Simulation summary

When rhenium incorporated on the gallium sublattice in monoclinic Ga2O3 (charge +2, spin 1, on the Ga site with 6 O at a mean 2.00 Å, about C1 symmetry, nucleus: Re with 6 O at 1.88 to 2.05 Å, part of the defect and with the most spin) is calculated with r2SCAN on HSE06 geometries (remark: transition-metal guests' couplings missed their lab check; the orbital term is left out, and may be large), the anisotropic ¹⁸⁷Re hyperfine constant b (A∥ = a + 2b) is 107 MHz.